When In<sub>Te</sub><sup>×</sup> (3-fold site) in Zr<sub>4</sub>InTe<sub>8</sub> (R-3m, #166) (26-atom supercell, elemental reference states) is calculated with DFT-PBEsol, the E<sub>form</sub> is 2.4 eV.
We ran DFT-PBEsol on Se<sub>S</sub><sup>×</sup> (site 1 of 2) in Cd<sub>2</sub>Zn<sub>2</sub>S<sub>3</sub>Se (Amm2, #38) (32-atom supercell, elemental reference states) and found that its E<sub>form</sub> is 0.3 eV.
When the (10-10) surface of CoNi<sub>2</sub>Zn (R-3m, #166) (4.3 Å thick film) is calculated with DFT-r2SCAN, the net magnetic moment μ is 0.8 μB/atom.
We ran HSE12s on the (001) surface of Ni<sub>8</sub>SnAs<sub>2</sub> (P-1, #2) (18.0 Å thick film) and found that its electron work function is 5.0 eV.
When rock salt CoC is calculated with PBEsol+DMFT, the largest persistent d-electron local moment in the paramagnet is 0.141 Bohr magnetons, the highest instantaneous on-site magnetic moment of the d electrons is 1.406 Bohr magnetons and the quasiparticle mass renormalization is 1.250.
We ran B3LYP on Hf substituting for In (site 2 of 5) in In5Al2PAs6 (Imm2) (1 in 10) (remark: doubtful: a missing or small moment may come from starting with too little spin, or none) and found that its calculated largest spacing between adjacent energy levels near the Fermi level is 0.896 eV, its net spin magnetization integrated over the cell is 0.000 Bohr magnetons and its largest local magnetic moment (spin contribution) is 0.000 Bohr magnetons.
We ran optB88-vdW on ZrIr<sub>7</sub> (Fm-3m, #225) and found that its density of electronic states g(E) within roughly 0.4 eV on either side of the Fermi level is 0.760 states/eV per atom.
We ran PBEsol+U on Fe<sub>Sn</sub> in ilmenite CdSnO<sub>3</sub> (1 in every 8 substituted) and found that its net spin magnetization integrated over the cell is 4 Bohr magnetons and its largest local magnetic moment (spin contribution) is 3.885 Bohr magnetons.
When In<sub>3</sub>GaTeSe<sub>2</sub>S (Pm, #6) is calculated with r2SCAN+D3(BJ), the conduction-band effective mass is 0.16 m₀.
We ran r2SCAN+D4+SOC on V<sub>Cd</sub><sup>×</sup> (next to 2 S and 2 Se) in Cd<sub>2</sub>Zn<sub>4</sub>S<sub>5</sub>Se (Cm, #8) (36-atom supercell, elemental reference states) (remark: doubtful: it includes the strain energy of another functional's geometry) and found that its E<sub>form</sub> is 3.5 eV.
When TlBO<sub>3</sub> (R-3c, #167) is calculated with MACE-MPA-0 (machine-learned potential), the enthalpy of formation is -1.7 eV/atom.
We ran MACE-MPA-0+D3(BJ) (machine-learned potential) on I<sub>S</sub> (3-fold site) in LaCuS<sub>2</sub> (P2<sub>1</sub>/c, #14) (1 in every 16 substituted) and found that its substitutional energy is 0.8 eV.
We ran DFT-r2SCAN on Sn substituting for In (site 2 of 2) in Pt4Pd5In4 (P-1) (1 in 8) and found that its cell length a is 4.116 Å, its unit-cell parameter b is 7.500 Å, its cell parameter along the c axis is 7.503 Å, its doped-site bond distance d<sub>avg</sub>, averaged over the 12 nearest neighbours is 2.873 Å and its per-atom volume change ΔV/V<sub>0</sub> is 0.213 %.
When Fe<sub>Ru</sub> (next to 8 Al, 1 Ni and 5 Ru) in TaRu<sub>3</sub>Ni<sub>3</sub>Al<sub>5</sub> (P4mm, #99) (1 in every 12 substituted) is calculated with DFT-r2SCAN, the density of electronic states g(E) within roughly 0.4 eV on either side of the Fermi level is 0.511 states/eV per atom.
When Hf<sub>3</sub>InP (Cmcm, #63) is calculated with DFT-PBEsol, the V/N is 20 Å³/atom.
We ran WC on Au<sub>8</sub>Cu<sub>6</sub>InGa (Cmmm, #65) and found that its density of electronic states g(E) within roughly 0.4 eV on either side of the Fermi level is 0.299 states/eV per atom.
We ran PET-MAD-S 1.6 (machine-learned potential) on the (10-10) surface of SrAu6Si (R-3m) (9.7 Å film) (remark: doubtful: the cell, or its vacuum, may be too small for this result) and found that its surface energy is 0.6 J/m^2.
When the (11-20) surface of BaSr<sub>2</sub>Ca<sub>4</sub> (P3m1, #156) (8.0 Å thick film) is calculated with PET-MAD-S 1.6 (machine-learned potential), the surface energy is 0.5 J/m^2.
We ran optB88-vdW on the (110) surface of ScAuZnAl (F-43m) (6.8 Å film) and found that its density of electronic states g(E) within roughly 0.2 eV on either side of the Fermi level is 0.609 states/eV per atom.
When a neutral N vacancy (next to 2 Al and 2 B) in AlBN2 (P-4m2) (32-atom cell, from the pure elements) is calculated with DFT-r2SCAN, the E<sub>form</sub> is 5.3 eV.
We ran DFT-r2SCAN on the (100) surface of LaRuAsO (P4/nmm, #129) (4.1 Å thick film) and found that its calculated band-gap energy is 0.2 eV.
We ran DFT-r2SCAN on Lu substituting for Sc (next to 1 In, 12 Ni and 3 Sc) in Sc3Ni8In (P3m1) (16.7% Lu) and found that its cell length a is 4.860 Å, its cell parameter along the c axis is 7.933 Å, its doped-site bond distance d<sub>avg</sub>, averaged over the 16 nearest neighbours is 2.897 Å and its per-atom volume change ΔV/V<sub>0</sub> is 0.937 %.
When Sn<sub>Nb</sub> in monoclinic AlNbO<sub>4</sub> (C2/m, #12) (16.7% Sn-doped) is calculated with DFT-PBEsol, the net spin magnetization integrated over the cell is 1 Bohr magnetons and the largest local magnetic moment (spin contribution) is 0.474 Bohr magnetons.
When the (100) surface of SrRh2As2 (I4/mmm) (8.1 Å film) is calculated with DFT-HSE06, the calculated band-gap energy is 0.0 eV.